| Formula | Symmetry | System | Theory | Remark | Result |
|---|---|---|---|---|---|
| wurtzite InSb | - | (10-10) slab | r2SCAN meta-GGA | on (10−10), next to In and Sb | Ea(H2(g) dissociative adsorption, r2SCAN) 1.39 eV; H2 dissociated-state energy with the fragments next to each other (r2SCAN meta-GGA) 0.61 eV; ETS for H2 dissociation in r2SCAN 1.39 eV |
| rhombohedral Ba7Nb6O21 | #166 | (0001) slab | r2SCAN meta-GGA | on (0001), next to Ba, Nb and O | Ea(H2(g) dissociative adsorption, r2SCAN) 1.97 eV; H2 dissociation barrier relative to the adsorbed molecule at the r2SCAN level 2.07 eV; ETS for H2 dissociation in r2SCAN 1.97 eV |
| hexagonal SrMg2N2 | #194 | (10-10) slab | the study of a molecule's splitting in DFT (r2SCAN, on a path from the gas that only a learned potential relaxed) | on (10−10) | Ea(H2(g) dissociative adsorption, r2SCAN) 0 eV |
| triclinic Ba8Bi2O11 | #2 | (001) slab | r2SCAN meta-GGA | on (001), next to Ba and O | Ea(H2(g) dissociative adsorption, r2SCAN) 0.17 eV; H2 dissociation barrier relative to the adsorbed molecule at the r2SCAN level 0.25 eV; ETS for H2 dissociation in r2SCAN 0.17 eV |